r2SCAN gives a Ga atom (with a share of the trapped electrons; neighbours O at 1.86, 1.90 and 1.93 Å; nearest metal Ga at 2.39 Å; 2.55 Å from the defect) at interstitial H (charge -1; as a hydroxyl; nearest metals Ga at 2.3 Å, Ga at 2.5 Å, Ga at 2.6 Å, Zn at 2.6 Å and In at 2.6 Å) in amorphous In-Ga-Zn oxide (In:Ga:Zn = 2:1:2) (remark: a learned potential made the glass; metals trap two of the electrons, and in HSE06 such forms are almost never as stable as charge +1; includes a lasting rearrangement of the glass) a change in s-orbital occupation in the atomic sphere relative to the same atom in the defect-free structure of 0.10.

r2SCAN gives an In atom (with a share of the trapped electrons; neighbours O at 2.07, 2.22 and 2.28 Å; nearest metal Zn at 3.05 Å; 2.08 Å from the defect) at an O vacancy holding one H (charge -1; as H on metal; the missing O was bonded to 3 In and 1 Zn; nearest metals In at 2.1 Å, In at 2.1 Å, In at 2.4 Å, Zn at 2.4 Å and Zn at 3.0 Å) in am-InGaZnO4 (remark: a learned potential made the glass; it may ionize in a larger cell; metals trap two of the electrons, and in HSE06 such forms are almost never as stable as charge +1) a change in s-orbital occupation in the atomic sphere relative to the same atom in the defect-free structure of 0.22.

r2SCAN predicts that an In atom (with a share of the trapped electrons; neighbours O at 2.17, 2.20, 2.23, 2.24 and 2.24 Å; nearest metal Zn at 3.17 Å; 2.1 Å from the defect) at an O vacancy (charge 0; the missing O was bonded to 2 In and 2 Zn; nearest metals Zn at 1.7 Å, In at 2.1 Å, In at 2.1 Å, Zn at 2.7 Å and Zn at 3.3 Å) in amorphous In-Zn-O with In:Zn = 1:2 (remark: a learned potential made the glass; it may ionize in a larger cell) has a change in s-orbital occupation in the atomic sphere relative to the same atom in the defect-free structure of 0.05.

r2SCAN predicts that a Zn atom (with a share of the trapped electrons; neighbours O at 1.98, 2.02 and 2.10 Å; nearest metal Ga at 2.47 Å; 1.61 Å from the defect) at an O vacancy with one H 3.9 Å away (charge -1; as H on metal; the missing O was bonded to 1 Ga and 3 Zn; the metals nearest to the vacant site are Ga at 1.6 Å, Zn at 1.6 Å, Ga at 2.0 Å, Ga at 3.2 Å and Ga at 3.3 Å) in amorphous In-Ga-Zn oxide (In:Ga:Zn = 1:3:2) (remark: a learned potential made the glass; it may ionize in a larger cell; metals trap two of the electrons, and in HSE06 such forms are almost never as stable as charge +1) has a change in s-orbital occupation in the atomic sphere relative to the same atom in the defect-free structure of 0.08.